compound; symmetry; system; method; remark; average outward relaxation of the first-neighbor shell around the defect [Å]; maximum host-atom displacement Δr_max [Å]
BaPbSn2O6; Amm2; neutral Pb-on-Sn antisite, 30-atom cell; PBEsol; -; 0.069; 0.295
CoGa5Y; P4/mmm; neutral gallium-site vacancy (12-fold site), calculated in a cell of 28 atoms; PBE; -; -0.028; 0.056
C2SiW; P3m1; neutral silicon-site vacancy, calculated in a cell of 36 atoms; PBEsol; -; 0.202; 0.225
Sb4Sr3Zn4; C2/m; neutral strontium-site vacancy (17-fold site), calculated in a cell of 33 atoms; PBEsol; -; -0.058; 0.277
montroydite (HgO); -; neutral oxygen-site vacancy, calculated in a cell of 32 atoms; r2SCAN+D3(BJ); -; -0.282; 0.402
CSiSnTa; Pmm2; neutral tantalum-site vacancy, calculated in a cell of 32 atoms; PBE; -; 0.136; 0.448
CNZr2; R-3m; neutral nitrogen-site vacancy, calculated in a cell of 28 atoms; PBEsol; -; 0.071; 0.073
Sn3SSe5; P31m; neutral Sn vacancy, 27-atom cell; r2SCAN+D3(BJ); doubtful: the cell, or its vacuum, may be too small for this result; 0.157; 0.975
AgCuIn4; I422; neutral copper-on-indium antisite defect, calculated in a cell of 24 atoms; r2SCAN; -; -0.037; 0.115
SnS2; Fd-3m; neutral S vacancy, 24-atom cell; PBEsol; -; 0.076; 0.484
InGaAlN3; P3m1; neutral Al vacancy (site 1 of 2), 36-atom cell; PBEsol; -; 0.364; 0.395
half-Heusler AuMgSn; -; neutral tin-site vacancy, calculated in a cell of 24 atoms; PBEsol; -; 0.098; 0.098
Al4N3P; P-43m; neutral phosphorus-on-aluminum antisite defect, calculated in a cell of 32 atoms; PBEsol; -; -0.130; 0.259
ordered Ba0.5Sr0.5TiO3; P4mm; neutral oxygen-site vacancy (site 3 of 4), calculated in a cell of 30 atoms; PBEsol; -; 0.143; 0.177
AuCs6CuO2; P-6m2; neutral oxygen-site vacancy, calculated in a cell of 30 atoms; PBEsol; -; 0.341; 0.375
Ga2InP3; P63mc; neutral phosphorus-site vacancy (next to 1 Ga and 3 In), calculated in a cell of 36 atoms; r2SCAN; -; -0.266; 0.336